{"formula": "ScZr", "sg": "Pm-3m", "xc": "DFT (r2SCAN)", "remark": "the magnetic order is undecided", "largest atomic magnetic moment [Bohr magnetons]": 0.37, "μ_0M_s [T]": 0.00, "magnitude of the spin polarisation P at the Fermi energy [%]": 0.0, "energy by which FM order is favored over the best competing order [meV per magnetic atom]": -1}
{"formula": "Ca3BiO", "sg": "Pm-3m", "xc": "DFT (r2SCAN)", "remark": "the magnetic order is undecided", "largest atomic magnetic moment [Bohr magnetons]": 0.02, "μ_0M_s [T]": 0.02, "magnitude of the spin polarisation P at the Fermi energy [%]": 5}